Formula & Space group & System & Theory & Remark & Result \\
\hline
Ag4InBi & F-43m & neutral Ag-on-In antisite, 24-atom cell, from the pure elements & r2SCAN meta-GGA & - & energy of formation 0.47 eV \\
MgTi5N6 & C2/m & - & DFT (PBEsol) & - & mean atomic volume 9.3 Å³ per atom \\
Ti2Co2Pd & P4/mbm & - & r2SCAN+rVV10 & - & density of states within about 0.2 eV of the Fermi energy 0.877 states/eV per atom \\
monoclinic Zr$_{8}$CN$_{2}$ & C2/m & - & r2SCAN meta-GGA & - & mean atomic volume 18.0 Å³ per atom \\
rhombohedral ScInO$_{3}$ & R3 & substitutional Cd on the In site (CdIn) (site 1 of 2), substituted fraction x = 1/8 & r2SCAN meta-GGA & - & net spin magnetization integrated over the cell 1 μ_B; highest spin moment of any atom 0.136 μ_B \\
orthorhombic CaPd$_{2}$Sb & Pnma & substitutional Ba on the Ca site (BaCa), substituted fraction x = 1/8 & HSE06 hybrid DFT & - & density of states within about 0.4 eV of the Fermi energy 0.223 states/eV per atom \\
orthorhombic Au$_{5}$Ag$_{4}$In$_{2}$ & Pbam & - & DFT (PBEsol) & - & density of states within about 0.4 eV of the Fermi energy 0.291 states/eV per atom \\
trigonal LuH$_{3}$ & P-3c1 & substitutional Hf on the Lu site (HfLu), substituted fraction x = 1/6 & r2SCAN+SOC & - & ΔE$_{sub}$ 1.19 eV \\
Fe2P2O7 & C2/m & - & HSE06 hybrid DFT & doubtful: it includes the strain energy of another functional's geometry & E$_{f}$ -2.09 eV/atom \\
tetragonal U$_{2}$Pt$_{2}$In & P4$_{2}$/mnm & (100) surface plane, 3.7 Å thin film & DFT-LDA & - & E$_{vac}$ − E$_{F}$ 3.64 eV \\
monoclinic ScNb$_{2}$O$_{6}$ & P2$_{1}$/c & (010) surface plane, 4.8 Å thin film & r2SCAN meta-GGA & - & density of states within about 0.2 eV of the Fermi energy 0.246 states/eV per atom \\
monoclinic TeS$_{2}$ & C2 & - & PET-OMAD-S+D3(BJ) (machine-learned potential) & doubtful: this method may have relaxed the cell to another structure than the given one & B$_{0}$ 38 GPa \\